DFT-r2SCAN run on CrCo4Al5 in P4/mmm finished: nearest-neighbour Co–Al distance = 2.45 angstrom, nearest-neighbour Cr–Al distance = 2.73 angstrom
DFT-r2SCAN run on orthorhombic Ti8Pt7Al15 in Imm2 finished: nearest-neighbour Pt–Al distance = 2.51 angstrom, nearest-neighbour Ti–Pt distance = 2.58 angstrom, nearest-neighbour Ti–Al distance = 2.60 angstrom
DFT-r2SCAN run on rhombohedral YbPdF6 in R-3 finished: nearest-neighbour Pd–F distance = 2.02 angstrom, nearest-neighbour Yb–F distance = 2.15 angstrom
DFT-r2SCAN run on CoNi8Sn2S2 in I-4m2 finished: nearest-neighbour Ni–S distance = 2.21 angstrom, nearest-neighbour Co–S distance = 2.24 angstrom, d_NN(Ni–Ni) = 2.58 angstrom, nearest-neighbour Ni–Sn distance = 2.59 angstrom